We ran LDA on a neutral zinc-site vacancy (4-fold site) in monoclinic zinc metasilicate (ZnSiO3) in Cm (40-atom cell) (remark: doubtful: the cells may differ in a second way, such as a distortion that only some of them made, so their differences needn't come from the stated change) and found that its theoretical widest band gap in the vicinity of the Fermi level is 1.350 eV and its theoretical HOMO-LUMO gap is 1.350 eV.

When rhombohedral Sr3Zr2Nb2O12 in R-3m is calculated with LDA, the theoretical band gap is 2.1 eV.

We ran PBEsol on HfZrTi2N4 in Pmm2 and found that its N(E) within ~0.4 eV of EF is 0.284 states/eV per atom.

When the (11-20) surface of rhombohedral NiPd in R-3m (8.1 Å film) is calculated with PET-OMat-S (machine-learned potential), the surface energy σ is 1.7 J/m².

We ran EAM (force field) on cubic NiAg in Pm-3m and found that its volume per atom is 14 Å³ per atom.

When a sheet of SbAsI6 in R3 (2 layers) is calculated with LDA (remark: doubtful), the ionization potential is 5.9 eV.

When rhombohedral TiBiRu2O6 in R3 is calculated with r2SCAN (remark: doubtful: the cell and its end members may not have kept one structure), the ΔE_mix vs. R3c BiRuO3 and R3c TiRuO3 is 82.83 meV atom⁻¹.

We ran r2SCAN on the (110) surface of tetragonal indium metal (In) in I4/mmm (19.5 Å film) and found that its N(E) within ~0.2 eV of EF is 0.496 states/eV per atom.

We ran PET-OMAD-S (machine-learned potential) on orthorhombic TiMo2 in Fmmm and found that its volume per atom is 15 Å³ per atom.

We ran PBE on the (100) surface of Na5Cl3I2 in C2/m (12.3 Å film) and found that its ionization potential is 6.7 eV.

When the (11-20) surface of wurtzite cadmium monosulfide in P63mc (12.6 Å film) is calculated with LDA, the theoretical band gap is 1.8 eV. Experiment gives bulk CdS (P63mc) a band gap of 2.4 eV (bulk).

We ran rSCAN on a tin-for-indium substitution in rhombohedral InAlO3 in R32 (25% Sn) and found that its theoretical widest band gap in the vicinity of the Fermi level is 2.678 eV and its theoretical HOMO-LUMO gap is 0.000 eV.

We ran r2SCAN on a gallium-for-indium substitution in a sheet of indium(II) selenide (InSe) (1 in 16) and found that its ionization potential is 5.7 eV.

We ran PBEsol on the (111) surface of diamond cubic elemental silicon (15.7 Å film, hydrogen-capped) and found that its z_max − z_min of the non-H nuclei in the slab is 13.29 Å and its shortest distance between non-H atoms is 2.348 Å.

We ran PBEsol on alpha-disodium disulfide and found that its static relative permittivity is 7.

When the (100) surface of tetragonal lithium calcium germanate (Li2CaGeO4) in I-42m (12.8 Å film) is calculated with HSE06@PBE, the theoretical smallest valence-to-conduction band gap at the same k-point is 5.337 eV.